DFT results

α-Ti, applied [11-20]–[1-100] shear of +3% by LDA => lowest optical phonon at the zone centre (negative if imaginary) 109.4 cm⁻¹
tetragonal InCuSiS₄ (I-4), +1% equibiaxial strain in (001), other strain components zero by r²SCAN+D4 => static dielectric constant 9